Crystal	System	Theory	Remark	¹⁷O QCC (C_Q) [MHz]
amorphous InGaZnO4 (cooled at 3 K/ps)	O atom (bonded to 3 In and 1 Ga at 1.88 to 2.31 Å), defect-free, quenched sample 2	LAK on r2SCAN geometries	such values missed their lab check; a learned potential made the glass	-2.78